DFT results

marcasite-type RuAs₂ (space group No. 58) / DFT (r2SCAN) / density: 8.24 g/cm^3 / signed distance to the hull of all other phases (positive above): -139 meV atom⁻¹ / energy of cohesion: 4.46 eV/atom; vs experiment: density = 8.364 g/cm³ (loellingite, 298 K)
Yb₃Ni₇B₂ (space group No. 194) / DFT (r2SCAN) / density: 10.25 g/cm^3 / signed distance to the hull of all other phases (positive above): -41 meV atom⁻¹ / energy of cohesion: 4.69 eV/atom / D(EF): 1.18 per eV per atom
Cs₂RbLuH₆ (space group No. 87) / DFT (r2SCAN) / density: 3.95 g/cm^3 / signed distance to the hull of all other phases (positive above): 36 meV atom⁻¹ / energy of cohesion: 2.44 eV/atom
Sc₂(CO₃)₃ (space group No. 155) / DFT (r2SCAN) / density: 2.66 g/cm^3 / signed distance to the hull of all other phases (positive above): -23 meV atom⁻¹ / energy of cohesion: 6.31 eV/atom
CdAl₂O₄ (space group No. 62) / DFT (r2SCAN) / density: 5.82 g/cm^3 / signed distance to the hull of all other phases (positive above): 51 meV atom⁻¹ / energy of cohesion: 5.47 eV/atom
Li₂(NH₃)₂AsH (space group No. 5) / vdW-DF3-opt2 / density: 1.60 g/cm^3 / signed distance to the hull of all other phases (positive above): 35 meV atom⁻¹
TlV₃O₉ (space group No. 15) / DFT (r2SCAN) / density: 3.69 g/cm^3 / signed distance to the hull of all other phases (positive above): 10 meV atom⁻¹ / energy of cohesion: 5.36 eV/atom
SrZnSi (space group No. 187) / revTPSS / density: 4.25 g/cm^3 / D(EF): 0.40 per eV per atom; vs experiment: SrZnSi (Ni2In type, P63/mmc): density = 4.13 g/cm³ (direct density measurement)